Zn₄S₃Se (P3m1, no. 156) (uniaxially strained by +2% along [112̄0]) was studied in HSE06@PBE, where its computed VBM–CBM gap equals 2.6 eV.